GeSi2N4 [#122], neutral Si-on-Ge antisite defect, supercell of 28 atoms by HSE -> computed widest gap in the density of states around EF 4.709 eV, computed occupied-unoccupied gap 4.709 eV
Li2GaAlO4 [C2221] by GGA-PBEsol -> computed widest gap in the density of states around EF 3.908 eV, computed occupied-unoccupied gap 3.908 eV
LaAlH6 [R-3m], neutral La vacancy, 64-atom cell by GGA-PBEsol (remark: doubtful: the moment doesn't fit the electron count, so bands are partly filled on this k-mesh) -> computed widest gap in the density of states around EF 1.969 eV, computed occupied-unoccupied gap 0.000 eV
MgCdPI [P3m1], As substituting for P, under -1% of biaxial strain in the (0001) plane (on the ordered crystal's own axes), 1 in 9 by HSE -> computed widest gap in the density of states around EF 1.092 eV, computed occupied-unoccupied gap 1.092 eV
LuAl3O6 [#146], neutral Lu-site vacancy, supercell of 40 atoms by GGA-PBE -> computed widest gap in the density of states around EF 4.601 eV, computed occupied-unoccupied gap 0.000 eV
In3Al3SbP2As3 [#157], Al-site Zn, 1-in-9 replacement by PBE+D3 -> computed widest gap in the density of states around EF 0.759 eV, computed occupied-unoccupied gap 0.000 eV
NaFeN [Cmc21], under -1% of biaxial strain in the (10-10) plane (on the ordered crystal's own axes) by DFT-LDA -> computed widest gap in the density of states around EF 0.215 eV, computed occupied-unoccupied gap 0.215 eV
TiSn3S7Se [#8] by PBEsol0 -> computed widest gap in the density of states around EF 1.769 eV, computed occupied-unoccupied gap 1.769 eV